DFT results

Crystal; Space group; System; Theory; Hole effective mass (harmonic mean over directions) [m0]
ordered MoSe₁.₅Te₀.₅; P2/m; -; rev-vdW-DF2; 1.292
Li₃ClI₂; Imm2; -; revTPSS; 1.089
ordered Mg₀.₂₅Cd₀.₅Zn₀.₂₅Te; Cm; -; TASK; 0.364
HfS₂; R3̄m; nanosheet, 2-layer slab; LDA; 0.238